1. (100)-oriented Na5HCl4 surface (space group I4/mmm), 7.8 Å thick: PBEsol+D3(BJ) (remark: doubtful: it includes the strain energy of another functional's geometry) surface energy 0.49 J/m2
2. (11-20)-oriented BaZn2Sb2 surface (space group P-3m1), 9.1 Å thick: DFT-PBEsol surface energy 0.44 J/m2
3. (110)-oriented W3Mo4 surface (space group C2/m), 4.3 Å thick: DFT-PBEsol surface energy 3.36 J/m2
4. (311)-oriented Pd2P surface (space group Fm-3m), 8.5 Å thick: DFT-PBEsol surface energy 1.31 J/m2
5. (10-10)-oriented Ti6PtTe2 surface (space group P-62m), 12.5 Å thick: r2SCAN+SOC (remark: doubtful: it includes the strain energy of another functional's geometry) surface energy 1.33 J/m2
6. (100)-oriented InTaO4 surface (space group Cmmm), 16.9 Å thick: DFT-r2SCAN surface energy 2.36 J/m2
7. (11-20)-oriented BaZrPd2Sb2 surface (space group P-3m1), 9.1 Å thick: DFT-r2SCAN surface energy 0.85 J/m2
8. CaSiN2 (space group I-42d), (110) surface, 9.2 Å film: DFT-HSE06 surface energy 1.56 J/m2
9. (101)-oriented BaScAs surface (space group P4/nmm), 4.0 Å thick: r2SCAN+SOC (remark: doubtful: it includes the strain energy of another functional's geometry) surface energy 0.68 J/m2
10. (100)-oriented Au2Ag3Zn6 surface (space group C2/m), 12.5 Å thick: optB86b-vdW (remark: doubtful: it includes the strain energy of another functional's geometry) surface energy 0.93 J/m2
11. (11-20)-oriented ordered Cd0.5Hg0.5S surface (space group P3m1), 8.3 Å thick: DFT-r2SCAN (remark: doubtful: it includes the strain energy of another functional's geometry) surface energy 0.32 J/m2
12. (100)-oriented AgAl surface (space group P4/mmm), 7.1 Å thick: MACE-MPA-0 (machine-learned potential) surface energy 0.79 J/m2
13. (100)-oriented Yb3Co surface (space group Pnma), 7.1 Å thick: DFT-HSE06 (remark: doubtful: it includes the strain energy of another functional's geometry) surface energy 0.55 J/m2
14. AgZnGaTe3 (space group Cm), (010) surface, 10.8 Å film: DFT-PBEsol surface energy 0.28 J/m2
15. (10-10)-oriented ScRh4Ga3 surface (space group R-3m), 3.7 Å thick: PET-OMat-S (machine-learned potential) surface energy 1.69 J/m2
16. (110)-oriented Mg3ScNi4 surface (space group P4/mmm), 8.7 Å thick: MACE-MPA-0 (machine-learned potential) surface energy 1.17 J/m2
17. (11-20)-oriented Cd4HgSTe4 surface (space group R3m), 9.0 Å thick: Stillinger-Weber (force field) surface energy 0.56 J/m2
18. frankdicksonite (BaF2), (110)-oriented surface, 4.3 Å thick: DFT-r2SCAN surface energy 0.46 J/m2; vs measured: BaF2 (fluorite, Fm-3m): surface energy 0.28 J/m² (controlled cleavage)
19. (010)-oriented ErPt surface (space group Pnma), 4.4 Å thick: PET-OMat-S (machine-learned potential) surface energy 1.25 J/m2
20. (001)-oriented ScNi4As2 surface (space group P42/mnm), 3.7 Å thick: PET-MAD-S 1.6 (machine-learned potential) surface energy 1.58 J/m2
21. (100)-oriented WPt3 surface (space group Pmmn), 4.5 Å thick: EAM (force field) surface energy 1.97 J/m2
22. (0001)-oriented Nb4Rh surface (space group R-3m), 13.8 Å thick: HISS (remark: doubtful: it includes the strain energy of another functional's geometry) surface energy 3.58 J/m2
23. (110)-oriented ScZrNi2 surface (space group Fm-3m), 8.9 Å thick: SevenNet-l3i5 (machine-learned potential) surface energy 0.94 J/m2
24. (110)-oriented AgCu3 surface (space group P4/mmm), 7.6 Å thick: BEEF-vdW (remark: doubtful: it includes the strain energy of another functional's geometry) surface energy 1.08 J/m2